Simulation summary

H at an interstitial site in amorphous In-Ga-Zn oxide (In:Ga:Zn = 4:2:3 at. ratio) (realization no. 1 of the 168-atom cell) was studied in r2SCAN meta-GGA (remark: a learned potential made the glass; not checked against measurements), where its mean relative energy of all O-site configurations vs. the lowest-energy structure found, charge +1 equals 0.90 eV and its spread (standard deviation) of the site energies over all O sites, charge state +1 equals 0.35 eV.